Computed values

crystal  symmetry  case  experiment  functional  remark  result
hexagonal germanium carbide  P6$_{3}$/mmc, hexagonal  2D form, 5 layers  -  DFT-HSE06  -  CBM depth below vacuum 4.14 eV
Sc$_{2}$InN$_{3}$  -  film with its surfaces parallel to the (001) planes, about 10 Å thick ({110} on the underlying cubic axes), with Y for the outermost Sc  -  DFT-PBE  -  CBM depth below vacuum 2.29 eV
tetragonal Zn$_{5}$S$_{2}$Se$_{2}$Te  I$\bar{4}$m2, tetragonal  -  -  Stillinger-Weber (force field)  without LO-TO splitting  maximum zone-center phonon frequency (no LO-TO splitting) 443 cm-1
ceria (cerium(IV) oxide)  Fm$\bar{3}$m, cubic  neutral vacant O site (Va$_{O}$), 24-atom cell, Ce-rich  -  DFT-PBE  -  E$_{form}$ -1.69 eV
tetragonal Ti$_{2}$NbN$_{3}$  I4/mmm, tetragonal  (001) facet, 12.8 Å film  -  r2SCAN+rVV10  doubtful: it includes the strain energy of another functional's geometry  specific surface energy 1.87 J m⁻²
TiSiO4  I41md  (110) surface, 8.8 Å film  -  DFT-PBE  -  CBM depth below vacuum 5.43 eV
YScO3  R32  -  YScO3 (amorphous): band gap = 6.0 eV (film)  DFT-HSE06  -  theoretical largest energy gap near the Fermi level 6.183 eV; theoretical HOMO-LUMO energy gap ΔE$_{HL}$ 6.183 eV
Nb$_{2}$CSn MAX phase  -  Cl dopant on a C site (Cl$_{C}$), 1 in 8  -  DFT-PBEsol  -  substitution energy 3.15 eV
orthorhombic HfVO$_{4}$  Cmmm, orthorhombic  (010) facet, 13.3 Å film  -  DFT-PBE  doubtful  net spin moment 0.17 μB/atom
trigonal TaWS$_{4}$  P$\bar{3}$m1, trigonal  Nb dopant on a Ta site (Nb$_{Ta}$), 1 in 6  -  DFT-PBE  doubtful  average DOS within approximately ±0.4 eV of the Fermi level 0.321 states/eV per atom
BiSbS$_{3}$  -  neutral Sb on the S site (Sb$_{S}$) (next to 1 Bi and 2 Sb) in a sheet, 20-atom cell  -  DFT-HSE06  doubtful  CBM depth below vacuum 6.00 eV
TiRh  R-3m  (11-20) surface, 7.3 Å film  -  AM05  -  vacuum work function 3.36 eV